Calculated properties

r²SCAN run on monoclinic HfO2, Pd_Hf, spin state with total moment 0 μB for defect charge 0 and 1 μB for defect charge -1 (remark: such energies were too low in their lab check) finished: photon energy of vertical emission on electron capture at charge 0, if radiative = 1.70 eV, vertical photoionization energy for electron emission from charge state -1 = 3.82 eV